First-principles data

With HSE06, we obtain for the niobium vanadium molybdenum oxide NbVMoO8 (No. 8) a maximum phonon frequency at Γ (simulation cell) of 1053 cm-1.